Calculated properties

At the r2SCAN+U level, ScFeGe2O7 (space group C2, no. 5) shows a ΔH_f of -2.31 eV atom⁻¹. According to r2SCAN+U, MnB2O4 (space group Ama2, no. 40) has a largest atomic magnetic moment of 4.18 μB, a spontaneous magnetization of 0.00 T and an energy gain of the FM state over the most stable alternative spin configuration of -7.1 meV per magnetic atom. At the r2SCAN+U+rVV10 level, W2Cs3Cl9 (space group R3m, no. 160) shows a largest atomic magnetic moment of 1.78 μB, a spontaneous magnetization of 0.00 T and an energy gain of the FM state over the most stable alternative spin configuration of -104 meV per magnetic atom. At the DFT (r2SCAN) level, InPt2ScLu (space group P4/mbm, no. 127) shows a theoretical E_g of 0.00 eV.